gas-phase reaction GaMe2(iPr-amd) → GaMe2 + iPr-amd, iPr-amd: N,N'-diisopropylacetamidinato by PBE0-D3(BJ) -> shortest Ga-N distance to the leaving ligand in the reactant 2.019 Å, longest Ga-N distance to the leaving ligand in the reactant 2.022 Å, total Wiberg-Mayer bond order to the leaving ligand 1.07, Bader charge on the leaving ligand in the reactant -0.58 e, electronic dissociation energy to unrelaxed fragments 453 kJ/mol